Simulation summary

- CuMg8Hg6MoTe16 (Cm): DFT-HSE06 theoretical band gap 0.00 eV
- Cd16Be3SnS20 (I-4): r2SCANh theoretical band gap 1.29 eV